Simulation summary

compound & space group & theory & theoretical energy gap between occupied and unoccupied states [eV] \\
\hline
In4 S1 Se2 Te1 & P3m1, trigonal & LDA & 0.145 \\